Simulation summary

compound	symmetry	functional	compression modulus [GPa]
Ca2Rh4SnSb3	P-4m2, No. 115	r²SCAN	110
CaTi2O4	Cmcm, No. 63	r2SCAN+U	176
Sc3Ru3Ga2B	P-62m, No. 189	r²SCAN	152
AgAuF4	I4/mcm, No. 140	r²SCAN	52
YHfGe4	Amm2, No. 38	r²SCAN	97
Nb5GaSn2	I4/mcm, No. 140	r²SCAN	168
Ca3Pt3Al	Cmcm, No. 63	r²SCAN	77
CH3Cl3Te	P21/c	r2SCAN+rVV10	12
GeVO2	C2/m, No. 12	r2SCAN+U	132
CeSi3N5	P212121, No. 19	r²SCAN	173
V6Al2Sn	C2/m, No. 12	r²SCAN	112
Ca2LaZn2Ga2	R-3m, No. 166	r²SCAN	30
Sr6MgIn	I4/mmm, No. 139	r²SCAN	17
Ni10Sn5P3	P-1	r²SCAN	142
Ti4AsPN2	P-6m2	r²SCAN	200
LaAuIn	Imm2	r²SCAN	72